Ti15HfSr8Ba8O48 (space group Imm2) / r2SCANh / formation energy -3.46 eV/atom
AlBeTa4 (space group P4/mcc) / DFT-r2SCAN / magnetic moment 0.00 μB/atom
V2In2O7 (space group Fd-3m) / DFT-r2SCAN / density 6.19 g/cm³ / energy above competing phases 87 meV/atom / cohesive energy 5.29 eV/atom
CuPtZr4 (space group I422) / DFT-r2SCAN / formation energy -0.48 eV/atom
Mo2Ba4LiN7 (space group P2/c) / DFT-r2SCAN / bulk modulus 66 GPa
ordered GeTe0.25Se0.75 (space group Pmn21) / HSEsol / volume 23.4 Å³/atom
AlCo3Fe2 (space group P-3m1), (11-20) facet / DFT-r2SCAN / work function 4.86 eV
Ir2La3 (space group R-3), (11-20) facet / DFT-PBEsol / surface energy 0.88 J/m2
Al2GaTe3 (space group C2/m) / r2SCAN+rVV10 / bulk modulus 22 GPa
CaS2O7 (calcium disulfate) (space group P21/c) / DFT-r2SCAN / formation energy -1.92 eV/atom
Mn5Ga (space group C2/m), (31-2) surface / DFT-r2SCAN / surface energy 1.44 J/m2
Er2TeS2 (space group Pnma) / r2SCAN+rVV10 / density 7.50 g/cm³ / energy above competing phases 63 meV/atom
Ga3Ta5N (space group P63/mcm) / DFT-r2SCAN / volume 14.9 Å³/atom
SnHgCuAgTe4 (space group I-4) / r2SCAN+rVV10 / theoretical band gap 0.00 eV
Sr7Mn6O19 (space group C2/m) / DFT-r2SCAN / bulk modulus 119 GPa
CaSc2O4 (calcium scandium oxide) (space group Pnma) / the study of doping limits (r2SCAN, against HSE06's band edges) / n-type doping limit below the conduction-band bottom -0.03 eV / p-type doping limit above the valence-band top 0.65 eV